DFT results

formula  space group  system  theory  remark  result
Ga$_{2}$SrB$_{2}$O$_{7}$  Cmcm  neutral point defect $\mathrm{V_{Ga}}$, pure-element reservoirs, 48-atom supercell  SevenNet-l3i5 (machine-learned potential)  -  defect formation enthalpy ΔH$_{f}$ 9.66 eV
delafossite InCuO$_{2}$  -  point defect $\mathrm{Pd_{In}}$, 1/7 substitution  PBEsol  -  cell spin magnetic moment 0.926 Bohr magnetons; max. atomic spin moment m$_{s}$ 0.504 Bohr magnetons
Ti-Ta-Ru-Cu compound Ti$_{2}$Ta$_{2}$Ru$_{3}$Cu  R3m  (11$\bar{2}$0) facet, d$_{slab}$ = 10.9 Å  vdW-DF2  doubtful: it includes the strain energy of another functional's geometry  surface energy σ 1.62 J m-2
PdAsS (001) surface  P2$_{1}$3  d$_{slab}$ = 5.9 Å  sX-LDA  -  calculated E$_{g}$ 0.00 eV